Computed values

ordered LiAl0.5In0.5Se2 (I-4) was studied in r2SCAN (remark: without LO-TO splitting), where its highest-frequency Γ mode without LO–TO splitting equals 362 cm-1.
Within r2SCAN, Ba3P2 (barium phosphide) (P-3m1) is found to have a calculated band-gap energy of 0.60 eV.